First-principles data

When Hg5Se4Te [R3m] (on the lattice of Cd5Se4Te) is calculated with Hartree-Fock, the theoretical E_gap is 4.83 eV.
When Cd9Li [P4/mmm] (on the lattice of Ag9Li) is calculated with HSE06 (remark: doubtful: it relaxed to a cell whose proportions differ from the given one's by over 8%), the theoretical E_gap is 0.00 eV.
In experiments on unstrained WS2 (2H, P63/mmc), the band gap is 1.4 eV (bulk, indirect). When 2H-WS2 [No. 194] (ε_[1-100] = +2%, uniaxial) is calculated with HSE06+D3(BJ), the theoretical E_gap is 1.48 eV.
When CuP [No. 63] is calculated with HSE12s+SOC, the theoretical E_gap is 0.00 eV.
When ScHf4Ti [Amm2] is calculated with PBEsol, the theoretical E_gap is 0.00 eV.
When Mg2Zn3Se4Te [No. 160] (-3.6% strain along the [1-100] axis, no transverse cell relaxation) is calculated with PBEsol, the theoretical E_gap is 0.38 eV.
As measured, unstrained BN (hexagonal (h-BN), P63/mmc) has a band gap of 5.8 eV (reflection). When h-BN (ε_[1-100] = +1.5%, uniaxial) is calculated with RS-DDH, the theoretical E_gap is 6.20 eV.
We ran TASK on PdGa2F6 [No. 225] and found that its theoretical E_gap is 1.75 eV.
When CsK3Cl4 [Cmmm] (+4.5% biaxial strain in the (010) plane, other dimensions held) is calculated with M11, the theoretical E_gap is 10.27 eV.
When ZrVNiSi3 [No. 38] is calculated with r2SCAN, the theoretical E_gap is 0.00 eV.
We ran BEEF-vdW on LiMg2Ir3Ni3Ga3 [No. 44] and found that its theoretical E_gap is 0.00 eV.
When CdHgZn2Se4 [No. 111] (+4.5% [110]/[001] shear strain) is calculated with DD-r2SCANH, the theoretical E_gap is 1.46 eV.